DFT-LDA predicts that Au13Cu2 [P-1] has an electronic density of states near the Fermi level (within about 0.4 eV) of 0.285 states/eV per atom.

hybrid DFT (HSE06) gives Sn substituting for As (site 3 of 4) in InAl2As2Sb [P3m1] (1 in 12) (remark: doubtful: it includes the strain energy of another functional's geometry) an energy of substitution of 1.92 eV.

DFT (PBEsol) gives tetragonal Au1 O2 Rb5 Te1 [P4/mmm, No. 123] a static dielectric constant ε0 of 8.3.

PBEsol+U gives orthorhombic Ga2 Mn1 O8 W1 [Cmmm, No. 65] a calculated band gap of 0.24 eV.

r2SCAN+SOC predicts that the cubic Ga3 Mg1(111) surface [Pm-3m, No. 221] (d_slab = 9.5 Å) (remark: doubtful) has a γ_surf of 0.54 J/m².

hybrid DFT (HSE06) gives a film with its surfaces parallel to the (010) planes of Ca1 Cu2 Mg2 (around 9 Å in thickness, indices relative to the ordered structure's axes) a workfunction of 3.33 eV.

rev-vdW-DF2 gives substitutional lithium on the aluminum site (LiAl) (site 1 of 2) in D022 TaAl3 [I4/mmm, No. 139] (1 of 27 replaced) (remark: doubtful: it includes the strain energy of another functional's geometry) an energy of substitution of 0.63 eV.

hybrid DFT (HSE06) gives the trigonal As2 Co1 O6(11-20) surface [P-31m, No. 162] (d_slab = 4.8 Å) (remark: not the ground state) a γ_surf of 1.13 J/m².